{"formula": "ScBiAl2O6", "sg": "R3", "case": "neutral missing Al atom (site 2 of 2), 40-atom supercell", "xc": "WC", "calculated largest E_g near the Fermi energy [eV]": 3.180, "calculated energy separation between the highest filled and lowest empty states [eV]": 0.000}
{"formula": "diaspore (HAlO2)", "sg": "Pnma", "case": "(010)-oriented surface, 5.7 Å thin film", "xc": "DFT-PBEsol", "distance between the top and bottom atomic planes of the slab [angstrom]": 4.879, "minimum interatomic distance [angstrom]": 1.021}
{"formula": "ZnIn2", "sg": "I4/mcm", "xc": "DFT-PBEsol", "density of states within about 0.2 eV of the Fermi energy [states/eV per atom]": 0.396}
{"formula": "Mg2Cd3ZnTe6", "sg": "C222", "case": "Sb dopant on a Te site (next to 2 Cd, 1 Mg and 1 Zn), x_Sb = 8.33%", "xc": "DFT-HSE06", "remark": "doubtful", "total spin moment m_s of the cell [Bohr magnetons]": 1}
{"formula": "HfTiO4", "sg": "Pmn21", "case": "(100) surface, 5.9 Å film", "xc": "DFT-PBEsol", "E_vac − E_VBM [eV]": 7.60}
{"formula": "mercuric telluride", "sg": "F-43m", "xc": "r²SCAN+D3(BJ)-ATM", "remark": "doubtful", "aggregate compressional wave velocity V_P [km s⁻¹]": 2.745, "shear sound speed (polycrystalline) [km s⁻¹]": 1.261, "Debye temperature (elastic) [K]": 129.3, "expt.": "longitudinal speed of sound 2.76 km/s (298 K), Debye temperature 141 K (sphalerite)"}
{"formula": "PdNi5", "sg": "C2/m", "xc": "PET-OMat-S (machine-learned potential)", "bulk modulus B_0 [GPa]": 194}
{"formula": "CuZnO2", "sg": "P3m1", "case": "Y substituting for Cu, 25% Y", "xc": "DFT-r2SCAN", "remark": "doubtful", "density of states within about 0.4 eV of the Fermi energy [states/eV per atom]": 0.487}
{"formula": "TiMo2", "sg": "Fmmm", "xc": "DFT-PBEsol", "volume [Å³/atom]": 15.4}
{"formula": "SnSiO4", "sg": "Pnc2", "xc": "MACE-MPA-0 (machine-learned potential)", "Debye temperature (elastic) [K]": 483.9}
{"formula": "CoCu2", "sg": "I4/mmm", "xc": "DFT-PBEsol", "C12 [GPa]": 101.0, "C13 [GPa]": 154.3, "C33 [GPa]": 238.6, "C44 [GPa]": 107.1, "max. atomic spin moment m_s [Bohr magnetons]": 1.608, "polycrystalline Poisson's ratio ν (Hill average)": 0.342}
{"formula": "InGaPAs", "sg": "R3m", "case": "(11-20) surface, 6.2 Å film", "xc": "DFT-PBE", "mean distance to the closest neighbouring atom [angstrom]": 2.441, "distance between the top and bottom atomic planes of the slab [angstrom]": 4.644, "minimum interatomic distance [angstrom]": 2.340}
{"formula": "Sb4As3Br3", "sg": "P-1", "case": "Cl dopant on a Br site (next to 6 Sb), 1 of 9 replaced", "xc": "PBE+D3(BJ)", "density of states within about 0.4 eV of the Fermi energy [states/eV per atom]": 0.193}
{"formula": "Ti4Pt3NiSi8", "sg": "Pm", "case": "neutral missing Ti atom (next to 2 Pt and 6 Si), 32-atom supercell, elemental reference states", "xc": "DFT-PBE", "formation enthalpy [eV]": 1.92}
{"formula": "Pt2S2SeTe", "sg": "P3m1", "case": "neutral Pt-on-Se antisite, 24-atom cell", "xc": "rev-vdW-DF2", "average outward movement of the atoms coordinating the defect site [angstrom]": -0.044, "maximum host-atom displacement Δr_max [angstrom]": 0.210}
{"formula": "AgCuSn(001)", "sg": "I4/mmm", "case": "6.6 Å thin film", "xc": "DFT-r2SCAN", "remark": "doubtful: it includes the strain energy of another functional's geometry", "surface energy σ [J m-2]": 0.74}